The band of the Si-O stretch of OH bonded to Si (mixed with the wag of SiH2 bonded to N and O; the lower in wavenumber of 2 such; 2 modes per cell) at the reacting site after the step O-SiMe3* + SiH2(NEt2)2 → O-SiH2(NEt2)* + SiMe3(NEt2) (earlier: SiMe3(NMe2) binds at O-H and loses NMe2 as HNMe2) on OH-terminated α-cristobalite SiO2(101) with 4.9 single Si-OH groups per nm² (1.6 nm² cell) was studied in DFT-PBEsol (remark: the product may have lower forms), where its mean length of the bonds involved in the stretch equals 1.641 Å.